Simulation summary

Formula & Space group & System & Theory & Remark & Result \\
\hline
ligand redistribution MoCl4(g) + BH3(g) → MoHCl3(g) + BH2Cl(g) & - & - & collision-limit rate theory on ωB97M-V//ωB97X-D3(BJ) & not checked against measurements; no saddle was found, and the real rate may be far lower & log10 of an upper bound on the rate constant in cm³ molecule⁻¹ s⁻¹ (100 °C, high-pressure limit) -9.2; log10 of an upper bound on the rate constant in cm³ molecule⁻¹ s⁻¹ (200 °C, high-pressure limit) -9.2; log10 of an upper bound on the rate constant in cm³ molecule⁻¹ s⁻¹ (300 °C, high-pressure limit) -9.1; log10 of an upper bound on the rate constant in cm³ molecule⁻¹ s⁻¹ (400 °C, high-pressure limit) -9.1 \\
dissociative electron ionization of gaseous Fe(allyl) to Fe⁺, an allyl radical and 2 electrons & - & - & ωB97M-V//ωB97X-D3(BJ) & not checked against measurements; a ground state's spin is unsure & thermochemical threshold energy at 0 K 9.16 eV \\
TiN(100) (bare) versus OH-terminated a-Al2O3 at 7.2 per nm² & - & initial uptake of Mo(C6H6)2 after the inhibitor bis(dimethylamino)dimethylsilane (100 Pa; a layer with a one-molecule gap in each cell wherever it stays), gas-phase precursor at a pressure of 10 Pa & transition-state theory on optB88-vdW//r²SCAN+rVV10 (no better than guessing on published processes) & r2SCAN+rVV10 missed its lab check on sticking probabilities; first steps on ideal surfaces, not a film's selectivity; one patch of a glass that a learned potential made; the limits are for a further step that takes 1 s or no time; the slab has a lower form; this approach missed its lab check on selectivity; uptake on TiN(100) is rough & lower limit of log10 of the uptake rate on TiN(100) over that on Al2O3 (150 °C) -10.4; upper limit of log10 of the uptake rate on TiN(100) over that on Al2O3 (150 °C) 9.2 \\
polar orthorhombic (Pca21) ZrO2 with Al on 6.25% of the cation sites and Ta on 6.25% of the cation sites & - & (001) film at -2% biaxial strain, one quasi-random Zr28Al2Ta2O64 cell, single domain, axis 1 the long one and 3 along the polarization as counted from fluorite & PBEsol & not checked against measurements & piezoelectric constant e31 -1.33 C/m²; piezoelectric constant e32 -2.07 C/m²; piezoelectric constant e15 -0.15 C/m²; piezoelectric constant e24 0.87 C/m² \\
β-Si3N4 & P63/m & C on Si's site next to P on Si's site, charge 0, C1 symmetry, local vibrational mode: the highest of 4, mainly a stretch of N-P & r2SCAN & - & isotope shift of the harmonic wavenumber (¹⁵N in place of ¹⁴N at an N 1.54 Å from the defect's P) -33.2 cm-1 \\
a-SiO2 with 4.1 surface OH sites per nm² & - & etch step (*O)3Si(OH) + H2O(g) → (*O)2Si(OH)2 + *OH (H2O breaking the Si-O back bond, with a neighbouring group of the surface as the proton's relay), surface Si with pre-reaction bonds to O of 1.59, 1.62, 1.64 and 1.65 Å, of which the 1.65 Å one breaks, lateral cell area 1.45 nm² & r²SCAN+rVV10 & one patch of a glass that a learned potential made; one site of one small amorphous model; the surface is metastable, as it has a lower form & lower bound on the transition state's imaginary frequency 815 cm-1 \\
cubic platinum & #225 & isolated [110] wire in vacuum, 1.72 nm in diameter,, 43-atom repeat unit, axial transport at 300 K & PBEsol + non-self-consistent spin-orbit coupling & not checked against measurements; the k-mesh may miscount a channel & ballistic conductance (Fermi level shifted by -0.2 eV) 35.5 G₀; ballistic conductance (Fermi level shifted by -0.1 eV) 37.3 G₀; ballistic conductance (Fermi level shifted by +0.1 eV) 33.6 G₀; ballistic conductance (Fermi level shifted by +0.2 eV) 30.5 G₀ \\
monoclinic ZrO2 with a (-201) twin boundary & - & - & HSE06 & not checked against measurements & grain boundary energy 1.409 J/m² \\